Relaxed structures from a DFT study of interstitial Fe in InAl3P4 (P-43m)

They can include metastable forms and reference structures, such as a clean host or a free molecule. Learned potentials proposed many of the starting structures, and made any amorphous part.

A periodic cell (Al18FeIn6P24, charge +4, net moment 4 μB), relaxed in HSE06:
49
Lattice="-5.5794 -5.5794 5.5794 -5.5794 5.5794 5.5794 -5.5794 0 -11.1589" pbc="T T T"
P -7.094 1.422 -7.042
Al -8.395 -2.807 -5.719
In -5.517 0.055 -5.678
Al -8.401 2.78 -5.605
P -9.733 1.471 -4.151
P -9.728 -4.146 -4.143
P -7.034 -1.466 -4.148
Al -11.31 -2.805 -2.818
Fe -8.382 -2.802 -2.802
Al -2.79 -0.018 -2.795
Al -8.382 0.088 -2.802
Al -11.186 2.779 -2.817
Al -5.583 2.779 -2.791
P -7.039 -4.146 -1.459
P -9.731 -1.468 -1.457
P -12.616 1.424 -1.497
P -7.033 1.472 -1.452
P -9.727 4.067 -1.454
P -4.108 -1.444 -1.443
In -5.584 -0.028 -0.006
Al -8.363 2.78 0.004
Al -8.37 -2.806 0.116
In -11.244 0.056 0.067
P -12.617 -1.506 1.427
P -9.674 1.424 1.44
P -4.144 1.461 1.442
P -9.732 -4.156 1.472
P -1.475 -1.46 1.459
P -7.026 -1.447 1.462
P -7.056 4.121 1.453
Al -5.595 -2.81 2.778
Al -13.963 -0.143 2.776
Al -8.359 -0.022 2.801
Al -2.829 -0.022 2.754
Al -11.037 2.775 2.792
Al -5.594 2.774 2.778
P -7.065 -4.106 4.102
P -9.712 -1.464 4.093
P -4.16 -1.45 4.093
P -7.047 1.462 4.115
P -4.128 4.118 4.103
In -5.702 5.475 5.46
Al -8.398 -2.807 5.564
In -5.599 -0.026 5.555
Al -8.371 2.773 5.573
In -11.059 -0.103 5.669
P -7.077 -1.443 6.994
P -9.704 1.473 7.036
Al -8.396 -0.019 8.348

A periodic cell (Al18FeIn6P24, charge -1, net moment 3 μB), relaxed in HSE06 with forces of up to 0.14 eV/Å left:
49
Lattice="-5.5794 -5.5794 5.5794 -5.5794 5.5794 5.5794 -5.5794 0 -11.1589" pbc="T T T"
P -9.661 4.078 -7.069
P -9.661 -1.497 -7.01
P -7.059 1.434 -7.042
In -5.494 0.028 -5.673
Al -8.306 -2.853 -5.555
Al -8.354 2.758 -5.568
P -9.836 -4.162 -4.16
P -7.002 -1.321 -4.157
P -9.734 1.461 -4.14
Fe -8.094 -3.072 -3.074
Al -11.209 -2.814 -2.805
Al -2.786 -0.022 -2.775
Al -8.348 0.083 -2.811
Al -11.153 2.79 -2.793
Al -5.591 2.758 -2.804
P -9.646 -1.501 -1.515
P -4.145 -1.5 -1.499
P -12.604 1.431 -1.489
P -9.64 4.126 -1.519
P -7.018 1.459 -1.423
P -7.004 -4.159 -1.327
In -11.127 0.015 -0.027
In -5.551 -0.039 -0.018
Al -8.369 2.788 -0.009
Al -8.355 -2.809 0.051
P -12.572 -1.475 1.414
P -4.12 1.444 1.441
P -9.703 -4.144 1.47
P -7.016 -1.447 1.466
P -9.667 1.431 1.451
P -7.041 4.112 1.461
Al -13.878 0.028 2.717
Al -11.186 2.727 2.727
Al -5.565 -2.776 2.8
Al -8.333 -0.004 2.804
Al -2.808 -0.028 2.777
Al -5.576 2.782 2.774
P -7.026 -4.133 4.113
P -9.673 -1.497 4.085
P -7.02 1.459 4.134
In -5.6 5.477 5.496
Al -8.355 -2.797 5.573
In -11.084 -0.097 5.6
In -5.565 -0.037 5.555
Al -8.38 2.8 5.566
P -7.044 -1.448 7.021
P -9.711 1.459 7.025
P -7.044 4.108 7.031
Al -8.381 -0.002 8.337

A periodic cell (Al18FeIn6P24, charge +3, net moment 5 μB), relaxed in DD-RSH-CAM:
49
Lattice="-5.5794 -5.5794 5.5794 -5.5794 5.5794 5.5794 -5.5794 0 -11.1589" pbc="T T T"
P -7.05 -1.455 -9.684
P -7.084 1.437 -7.025
Al -8.382 -2.785 -5.721
In -5.495 0.085 -5.668
Al -8.4 2.792 -5.589
P -9.728 -4.149 -4.143
P -7.009 -1.44 -4.147
P -9.729 1.467 -4.147
Al -11.312 -2.785 -2.803
Fe -8.369 -2.789 -2.791
Al -2.772 -0.001 -2.776
Al -8.371 0.137 -2.79
Al -11.167 2.792 -2.816
Al -5.578 2.792 -2.766
P -12.607 1.441 -1.496
P -7.015 -4.149 -1.435
P -9.732 -1.442 -1.433
P -4.091 -1.436 -1.426
P -7.014 1.466 -1.432
P -9.716 4.073 -1.439
In -5.567 -0.002 0.011
Al -8.341 2.791 0.012
Al -8.361 -2.785 0.142
In -11.243 0.085 0.083
P -12.604 -1.503 1.438
P -9.659 1.437 1.446
P -9.717 -4.14 1.497
P -7.013 -1.434 1.481
P -4.133 1.461 1.452
P -7.046 4.124 1.47
Al -5.583 -2.8 2.789
Al -13.951 -0.136 2.79
Al -8.345 0.003 2.815
Al -2.818 0.003 2.763
Al -11.01 2.794 2.803
Al -5.582 2.774 2.788
P -7.047 -4.1 4.119
P -9.69 -1.46 4.102
P -4.149 -1.437 4.096
P -7.031 1.462 4.128
In -5.684 5.482 5.476
Al -8.389 -2.802 5.58
In -5.593 -0.002 5.564
Al -8.352 2.778 5.581
In -11.053 -0.098 5.677
P -7.069 -1.434 7.004
P -9.696 1.479 7.041
Al -8.389 -0.002 8.354
P -9.694 -1.46 9.685

A periodic cell (Al18FeIn6P24, charge +2, net moment 4 μB), relaxed in DD-RSH-CAM with forces of up to 0.13 eV/Å left:
49
Lattice="-5.5794 -5.5794 5.5794 -5.5794 5.5794 5.5794 -5.5794 0 -11.1589" pbc="T T T"
Al -8.378 -0.003 -8.351
P -9.7 -1.446 -7.01
P -7.071 1.476 -7.037
In -5.696 -0.087 -5.657
Al -8.382 -2.804 -5.572
In -11.165 -0.004 -5.561
Al -8.398 2.778 -5.565
In -11.086 5.482 -5.48
P -4.207 1.403 -4.163
P -9.716 -4.107 -4.106
P -7.075 -1.471 -4.099
P -12.622 -1.443 -4.1
P -9.728 1.46 -4.113
Al -11.182 -2.796 -2.782
Al -5.61 -2.797 -2.799
Al -2.817 -0.097 -2.782
Al -13.951 -0.001 -2.763
Al -8.408 -0.002 -2.8
Al -11.181 2.774 -2.777
Al -5.689 2.789 -2.794
P -7.066 -4.127 -1.473
P -9.741 -1.443 -1.468
P -9.715 4.111 -1.459
P -4.151 -1.502 -1.444
P -12.634 1.458 -1.445
P -7.095 1.451 -1.45
Al -8.414 -2.791 -0.079
In -5.523 0.08 -0.081
In -11.193 -0.006 -0.002
Al -8.413 2.785 0.006
P -6.999 -1.406 1.419
P -1.489 -1.468 1.483
P -12.657 -1.445 1.451
P -4.152 1.447 1.498
P -9.743 1.457 1.451
P -7.059 4.086 1.462
Fe -8.357 -2.802 2.792
Al -5.486 -2.789 2.8
Al -13.985 -0.007 2.791
Al -8.391 0.097 2.808
Al -5.6 2.789 2.818
P -4.127 4.11 4.115
P -7.003 -4.179 4.182
P -9.772 -1.416 4.181
P -7.039 1.461 4.152
Al -8.37 2.787 5.596
Al -8.393 -2.778 5.685
In -11.263 0.066 5.653
P -9.688 1.436 7.034

A periodic cell (Al18FeIn6P24, charge +1, net moment 3 μB), relaxed in DD-RSH-CAM with forces of up to 0.27 eV/Å left:
49
Lattice="-5.5794 -5.5794 5.5794 -5.5794 5.5794 5.5794 -5.5794 0 -11.1589" pbc="T T T"
P -7.04 1.437 -7.047
Al -8.366 -2.79 -5.655
In -5.466 0.042 -5.673
Al -8.371 2.765 -5.596
P -9.734 -4.154 -4.154
P -7.006 -1.363 -4.241
P -9.727 1.455 -4.154
Al -11.201 -2.805 -2.812
Fe -8.128 -2.834 -2.835
Al -2.771 -0.027 -2.793
Al -8.361 0.068 -2.831
Al -11.176 2.772 -2.819
Al -5.579 2.771 -2.792
P -9.688 -1.459 -1.459
P -4.121 -1.485 -1.48
P -12.613 1.432 -1.484
P -7.019 1.443 -1.456
P -9.686 4.064 -1.495
In -11.183 0.013 0.013
In -5.554 -0.019 -0.018
Al -8.347 2.774 -0.011
Al -8.351 -2.817 0.063
P -12.602 -1.497 1.429
P -7.013 -1.457 1.446
P -9.679 1.435 1.436
P -4.114 1.444 1.441
P -7.027 4.104 1.449
P -9.691 -4.14 1.48
Al -5.579 -2.806 2.774
Al -13.928 -0.078 2.776
Al -8.349 -0.012 2.777
Al -2.791 -0.011 2.769
Al -11.126 2.761 2.764
Al -5.575 2.761 2.773
P -7.023 -4.14 4.108
P -9.662 -1.5 4.084
P -4.129 -1.465 4.089
P -7.031 1.443 4.107
P -4.097 4.087 4.088
P -12.578 1.333 4.213
In -5.592 5.505 5.513
Al -8.354 -2.821 5.567
In -11.034 -0.097 5.632
In -5.582 -0.022 5.552
Al -8.358 2.776 5.557
P -7.038 -1.466 7.013
P -9.675 1.464 7.038
P -7.041 4.114 7.024
Al -8.364 -0.017 8.349

A periodic cell (Al18FeIn6P24, net moment 2 μB), relaxed in DD-RSH-CAM:
49
Lattice="-5.5794 -5.5794 5.5794 -5.5794 5.5794 5.5794 -5.5794 0 -11.1589" pbc="T T T"
P -9.677 -1.479 -7.043
P -7.057 1.443 -7.046
In -5.474 0.05 -5.693
Al -8.333 -2.836 -5.596
In -11.137 -0.026 -5.596
Al -8.365 2.756 -5.577
P -9.86 -4.169 -4.177
P -6.977 -1.311 -4.179
P -9.725 1.463 -4.133
Fe -8.104 -3.062 -3.066
Al -11.232 -2.796 -2.817
Al -2.786 -0.015 -2.8
Al -8.348 0.076 -2.809
Al -11.16 2.79 -2.808
Al -5.587 2.757 -2.797
P -9.666 -1.495 -1.494
P -4.112 -1.48 -1.481
P -12.593 1.438 -1.479
P -9.649 4.098 -1.511
P -7.026 1.465 -1.431
P -6.984 -4.169 -1.305
In -11.16 0.011 0.006
In -5.564 -0.03 -0.023
Al -8.354 2.79 0.001
Al -8.341 -2.795 0.069
P -12.585 -1.5 1.422
P -9.674 1.438 1.443
P -4.121 1.433 1.434
P -9.7 -4.133 1.465
P -7.009 -1.441 1.482
P -7.026 4.103 1.471
Al -13.887 -0.006 2.726
Al -5.567 -2.796 2.791
Al -8.345 0.003 2.794
Al -2.796 -0.013 2.772
Al -11.143 2.744 2.754
Al -5.57 2.755 2.779
P -7.035 -4.138 4.101
P -9.669 -1.496 4.088
P -7.022 1.443 4.132
P -4.089 4.083 4.085
In -5.627 5.473 5.481
Al -8.357 -2.815 5.569
In -11.064 -0.103 5.626
Al -8.373 2.775 5.567
P -7.059 -1.441 7.005
P -9.695 1.451 7.039
P -7.053 4.105 7.026
Al -8.361 0.002 8.354

A periodic cell (Al18FeIn6P24, charge -1, net moment 1 μB), relaxed in DD-RSH-CAM with forces of up to 0.10 eV/Å left:
49
Lattice="-5.5794 -5.5794 5.5794 -5.5794 5.5794 5.5794 -5.5794 0 -11.1589" pbc="T T T"
P -9.677 -1.476 -7.051
P -7.057 1.446 -7.045
In -5.476 0.037 -5.694
Al -8.337 -2.814 -5.591
In -11.133 -0.02 -5.599
Al -8.368 2.762 -5.574
P -9.847 -4.179 -4.161
P -6.974 -1.316 -4.185
P -9.723 1.456 -4.13
Fe -8.103 -3.042 -3.059
Al -11.233 -2.79 -2.819
Al -13.933 0.008 -2.795
Al -8.348 0.044 -2.809
Al -2.789 -0.005 -2.811
Al -11.159 2.79 -2.804
Al -5.589 2.764 -2.795
P -9.666 -1.507 -1.495
P -4.102 -1.479 -1.487
P -12.594 1.443 -1.468
P -9.654 4.096 -1.506
P -7.028 1.458 -1.435
P -7 -4.183 -1.314
In -11.15 -0.007 -0.001
In -5.562 -0.027 -0.032
Al -8.359 2.788 0
Al -8.338 -2.787 0.069
P -12.583 -1.495 1.42
P -9.68 1.438 1.449
P -4.122 1.438 1.431
P -9.705 -4.128 1.46
P -7.007 -1.435 1.479
P -7.029 4.101 1.464
Al -13.894 -0.026 2.734
Al -5.567 -2.802 2.789
Al -8.351 0.006 2.792
Al -2.791 -0.006 2.774
Al -5.573 2.748 2.777
Al -11.149 2.759 2.758
P -7.03 -4.141 4.1
P -9.671 -1.497 4.092
P -7.027 1.449 4.132
P -4.089 4.083 4.085
In -5.614 5.481 5.49
Al -8.352 -2.823 5.568
In -11.069 -0.095 5.618
Al -8.375 2.77 5.57
P -7.057 -1.437 7.004
P -9.693 1.449 7.042
P -7.046 4.105 7.028

A periodic cell (Al18FeIn6P24, charge +4, net moment 2 μB), relaxed in DD-RSH-CAM:
49
Lattice="-5.5794 -5.5794 5.5794 -5.5794 5.5794 5.5794 -5.5794 0 -11.1589" pbc="T T T"
P -7.095 1.465 -7.071
Al -8.389 -2.791 -5.689
In -5.535 0.056 -5.678
In -11.116 -0.02 -5.591
Al -8.385 2.792 -5.597
P -9.767 -4.183 -4.186
P -6.996 -1.431 -4.173
P -9.722 1.482 -4.153
Al -11.275 -2.771 -2.835
Fe -8.425 -2.81 -2.797
Al -2.808 -0.017 -2.776
Al -8.374 0.077 -2.815
Al -11.176 2.775 -2.808
Al -5.587 2.768 -2.798
P -15.263 -1.45 -1.469
P -12.619 1.448 -1.492
P -7.038 1.472 -1.453
P -9.727 4.071 -1.452
P -7.015 -4.206 -1.406
P -4.121 -1.464 -1.436
P -9.761 -1.415 -1.43
In -5.601 -0.033 -0.01
Al -8.381 2.768 -0.006
Al -8.38 -2.817 0.087
In -11.242 0.068 0.066
P -12.61 -1.495 1.439
P -4.117 1.45 1.425
P -9.723 -4.151 1.474
P -7.042 -1.46 1.452
P -9.683 1.436 1.46
P -7.077 4.066 1.505
Al -5.608 -2.81 2.771
Al -13.967 -0.134 2.786
Al -8.379 -0.046 2.777
Al -2.804 -0.036 2.75
Al -11.086 2.768 2.8
Al -5.5 2.766 2.788
P -7.057 -4.12 4.098
P -9.712 -1.491 4.096
P -4.157 -1.454 4.07
P -7.093 1.487 4.077
Al -8.378 -2.81 5.544
In -5.683 5.482 5.482
In -11.073 -0.102 5.64
Al -8.386 2.781 5.602
P -7.099 -1.416 6.975
P -9.724 1.458 7.043
P -7.044 4.101 7.04
Al -8.389 0.007 8.356

A periodic cell (Al18FeIn6P24, charge -2), relaxed in DD-RSH-CAM with forces of up to 0.11 eV/Å left:
49
Lattice="-5.5794 -5.5794 5.5794 -5.5794 5.5794 5.5794 -5.5794 0 -11.1589" pbc="T T T"
Al -8.364 0.021 -8.349
P -9.698 -1.454 -7.037
P -7.031 1.456 -7.014
Al -8.375 -2.789 -5.575
In -5.551 -0.053 -5.605
In -11.156 0.004 -5.578
Al -8.37 2.798 -5.57
P -9.764 -4.148 -4.182
P -7.055 -1.41 -4.113
P -9.726 1.475 -4.136
Al -11.166 -2.788 -2.796
Fe -8.342 -2.828 -2.792
Al -5.591 -2.793 -2.793
Al -13.931 0.029 -2.775
Al -8.371 0.025 -2.788
Al -2.814 0.022 -2.806
Al -11.16 2.803 -2.788
P -4.117 -1.458 -1.473
P -9.69 -1.425 -1.472
P -9.675 4.126 -1.489
P -6.977 -4.15 -1.383
P -12.596 1.46 -1.442
P -7.02 1.476 -1.44
Al -8.362 -2.78 0
In -11.187 -0.054 0.027
In -5.582 -0.006 -0.016
Al -8.374 2.806 -0.009
P -9.726 -4.118 1.441
P -9.711 1.454 1.434
P -12.648 -1.454 1.49
P -1.479 -1.467 1.469
P -7.037 -1.449 1.457
P -4.122 1.454 1.457
P -7.053 4.114 1.474
Al -11.167 -2.776 2.787
Al -5.583 -2.796 2.792
Al -13.943 0.047 2.792
Al -8.379 0.015 2.766
Al -5.585 2.759 2.79
P -7.042 -4.122 4.119
P -9.679 -1.474 4.104
P -7.05 1.456 4.127
In -5.613 5.526 5.542
Al -8.361 -2.809 5.586
In -11.119 -0.061 5.607
Al -8.385 2.773 5.577
P -7.046 -1.449 7.041
P -9.709 1.459 7.047
P -9.686 -1.473 9.68

A periodic cell (Al18FeIn6P24, charge -2, net moment 2 μB), relaxed in DD-RSH-CAM with forces of up to 0.15 eV/Å left:
49
Lattice="-5.5794 -5.5794 5.5794 -5.5794 5.5794 5.5794 -5.5794 0 -11.1589" pbc="T T T"
P -7.061 1.465 -7.047
In -5.515 0.084 -5.653
Al -8.383 -2.795 -5.612
Al -8.366 2.783 -5.567
P -9.787 -4.169 -4.203
P -6.984 -1.403 -4.175
P -9.71 1.465 -4.126
Fe -8.356 -2.853 -2.795
Al -11.198 -2.798 -2.8
Al -8.373 0.027 -2.792
Al -2.787 0.006 -2.779
Al -11.151 2.782 -2.783
Al -5.595 2.779 -2.794
P -4.112 -1.44 -1.451
P -12.632 1.469 -1.472
P -7.038 1.458 -1.452
P -9.688 4.113 -1.463
P -6.957 -4.171 -1.368
P -9.752 -1.415 -1.409
Al -8.365 -2.796 0.035
In -5.576 -0.005 0
Al -8.373 2.78 -0.006
In -11.218 0.09 0.054
P -4.117 1.461 1.449
P -9.702 -4.119 1.47
P -12.616 -1.459 1.461
P -1.484 -1.479 1.474
P -7.036 -1.436 1.465
P -9.69 1.463 1.47
P -7.059 4.109 1.483
Al -5.585 -2.77 2.786
Al -13.946 0.022 2.79
Al -8.355 0.006 2.8
Al -2.804 0.001 2.78
Al -11.129 2.786 2.801
Al -5.584 2.783 2.785
P -7.028 -4.121 4.119
P -9.677 -1.477 4.097
P -4.133 -1.446 4.109
P -7.036 1.462 4.139
P -4.109 4.095 4.094
In -5.648 5.464 5.507
Al -8.361 -2.784 5.576
In -11.084 -0.117 5.649
In -5.582 -0.009 5.579
Al -8.383 2.797 5.581
P -7.056 -1.444 7.028
P -9.708 1.46 7.046
Al -8.38 0.003 8.361

A periodic cell (Al18FeIn6P24, charge +4, net moment 4 μB), relaxed in DD-RSH-CAM:
49
Lattice="-5.5794 -5.5794 5.5794 -5.5794 5.5794 5.5794 -5.5794 0 -11.1589" pbc="T T T"
P -7.113 1.428 -7.048
Al -8.388 -2.81 -5.729
In -5.524 0.07 -5.688
Al -8.405 2.787 -5.6
P -9.743 -4.159 -4.161
P -7.02 -1.454 -4.157
P -9.739 1.47 -4.159
Al -11.321 -2.806 -2.821
Fe -8.382 -2.807 -2.802
Al -2.787 -0.014 -2.783
Al -8.383 0.1 -2.803
Al -11.182 2.78 -2.82
Al -5.587 2.78 -2.787
P -12.611 1.422 -1.507
P -7.024 -4.158 -1.441
P -9.746 -1.457 -1.447
P -4.101 -1.45 -1.438
P -7.029 1.47 -1.447
P -9.731 4.072 -1.45
In -5.589 -0.031 -0.011
Al -8.357 2.786 -0.002
Al -8.378 -2.809 0.126
In -11.238 0.072 0.077
P -12.611 -1.503 1.423
P -9.652 1.429 1.446
P -4.139 1.471 1.444
P -9.738 -4.159 1.481
P -7.025 -1.452 1.462
P -1.475 -1.463 1.466
P -7.064 4.117 1.464
Al -2.838 -0.029 2.746
Al -5.595 -2.811 2.779
Al -13.962 -0.147 2.777
Al -8.348 -0.031 2.808
Al -11.027 2.772 2.794
Al -5.592 2.777 2.778
P -7.058 -4.109 4.102
P -9.71 -1.469 4.087
P -4.158 -1.454 4.091
P -7.053 1.473 4.114
In -5.695 5.47 5.464
Al -8.398 -2.81 5.55
In -5.594 -0.032 5.56
Al -8.373 2.772 5.585
In -11.066 -0.11 5.665
P -7.088 -1.448 6.989
P -9.711 1.471 7.035
Al -8.4 -0.015 8.338
P -9.699 -1.465 9.672

A periodic cell (Al18FeIn6P24, charge -1, net moment 3 μB), relaxed in DD-RSH-CAM:
49
Lattice="-5.5794 -5.5794 5.5794 -5.5794 5.5794 5.5794 -5.5794 0 -11.1589" pbc="T T T"
P -7.059 1.441 -7.053
P -9.664 4.08 -7.07
P -9.673 -1.482 -7.037
In -5.464 0.075 -5.701
Al -8.323 -2.845 -5.585
Al -8.356 2.745 -5.571
P -9.862 -4.178 -4.181
P -6.973 -1.298 -4.184
P -9.732 1.465 -4.134
Fe -8.097 -3.064 -3.066
Al -11.217 -2.805 -2.812
Al -2.778 -0.021 -2.785
Al -8.345 0.093 -2.813
Al -5.593 2.746 -2.806
Al -11.161 2.781 -2.8
P -9.665 -1.485 -1.494
P -4.121 -1.482 -1.484
P -12.61 1.435 -1.486
P -9.648 4.094 -1.512
P -7.026 1.466 -1.425
P -6.979 -4.179 -1.301
In -11.164 0.04 0.006
In -5.56 -0.035 -0.017
Al -8.363 2.781 0.001
Al -8.346 -2.804 0.056
P -12.58 -1.499 1.416
P -4.122 1.441 1.433
P -9.691 -4.135 1.471
P -7.014 -1.443 1.476
P -9.671 1.433 1.455
P -7.033 4.104 1.472
Al -13.885 0.002 2.724
Al -11.154 2.733 2.744
Al -5.567 -2.778 2.791
Al -8.334 -0.006 2.804
Al -2.807 -0.019 2.767
Al -5.571 2.773 2.779
P -7.033 -4.13 4.104
P -9.671 -1.5 4.083
P -7.02 1.451 4.132
In -5.639 5.458 5.473
Al -8.357 -2.797 5.57
In -11.053 -0.119 5.637
In -5.563 -0.033 5.556
Al -8.374 2.793 5.565
P -7.052 -1.443 7.01
P -9.696 1.459 7.036
P -7.057 4.104 7.033
Al -8.374 -0.009 8.341

A periodic cell (Al18FeIn6P24, charge +1, net moment 3 μB), relaxed in HSE06:
49
Lattice="-5.5794 -5.5794 5.5794 -5.5794 5.5794 5.5794 -5.5794 0 -11.1589" pbc="T T T"
Al -8.349 -0.025 -8.374
P -7.019 1.438 -7.049
Al -8.355 -2.805 -5.602
In -5.59 -0.065 -5.635
In -11.135 -0.019 -5.598
Al -8.356 2.759 -5.594
In -11.038 5.488 -5.532
P -9.678 -4.118 -4.125
P -12.593 -1.459 -4.14
P -7.036 -1.465 -4.135
P -9.697 1.442 -4.14
Al -11.157 -2.804 -2.806
Al -2.77 -0.071 -2.806
Al -13.928 -0.013 -2.805
Al -8.372 -0.013 -2.81
Al -11.153 2.764 -2.805
Al -5.631 2.773 -2.811
P -7.031 -4.148 -1.479
P -9.709 -1.465 -1.483
P -4.107 -1.509 -1.492
P -12.607 1.44 -1.472
P -7.041 1.429 -1.462
P -9.68 4.095 -1.483
Al -8.368 -2.793 -0.067
In -5.469 0.037 -0.086
In -11.16 -0.022 -0.025
Al -8.371 2.765 -0.015
P -9.73 -4.142 1.438
P -12.619 -1.463 1.429
P -7.007 -1.371 1.351
P -9.726 1.45 1.427
P -7.02 4.088 1.428
P -4.109 1.44 1.473
Fe -8.116 -2.832 2.746
Al -5.541 -2.819 2.765
Al -13.943 -0.015 2.77
Al -8.365 0.057 2.755
Al -11.173 2.771 2.763
Al -5.579 2.77 2.785
P -9.696 -1.472 4.106
P -4.12 -1.48 4.103
P -7.018 1.439 4.122
P -4.087 4.083 4.085
P -6.999 -4.237 4.203
Al -8.354 -2.812 5.627
In -11.177 0.003 5.583
Al -8.347 2.773 5.566
P -9.683 1.429 7.009
P -7.024 4.106 7.023

A periodic cell (Al18FeIn6P24, charge +2, net moment 4 μB), relaxed in DD-RSH-CAM:
49
Lattice="-5.5794 -5.5794 5.5794 -5.5794 5.5794 5.5794 -5.5794 0 -11.1589" pbc="T T T"
P -7.099 1.449 -7.027
Al -8.408 -2.799 -5.671
In -5.536 0.077 -5.656
Al -8.419 2.786 -5.576
P -9.782 -4.167 -4.154
P -7.015 -1.411 -4.155
P -9.747 1.458 -4.131
Al -11.284 -2.786 -2.794
Fe -8.358 -2.799 -2.783
Al -2.8 -0.001 -2.769
Al -8.391 0.112 -2.766
Al -11.186 2.789 -2.799
Al -5.592 2.785 -2.767
P -12.632 1.445 -1.477
P -7.019 -4.179 -1.404
P -9.772 -1.422 -1.409
P -4.114 -1.446 -1.421
P -7.031 1.47 -1.422
P -9.732 4.085 -1.434
In -5.586 -0.005 0.016
Al -8.373 2.785 0.02
Al -8.388 -2.769 0.113
In -11.251 0.066 0.073
P -12.624 -1.499 1.449
P -9.728 -4.138 1.486
P -1.492 -1.461 1.481
P -7.031 -1.442 1.485
P -9.693 1.439 1.463
P -4.147 1.456 1.457
P -7.07 4.112 1.486
Al -5.6 -2.798 2.803
Al -13.975 -0.115 2.785
Al -8.369 -0.002 2.815
Al -2.835 -0.002 2.783
Al -11.065 2.797 2.809
Al -5.602 2.766 2.798
P -7.061 -4.114 4.13
P -9.71 -1.464 4.115
P -4.164 -1.444 4.119
P -7.059 1.458 4.137
P -4.139 4.111 4.112
In -5.68 5.492 5.509
Al -8.399 -2.801 5.586
In -5.616 -0.004 5.577
Al -8.38 2.774 5.597
In -11.098 -0.096 5.673
P -7.083 -1.442 7.022
P -9.724 1.464 7.051
Al -8.404 -0.005 8.369
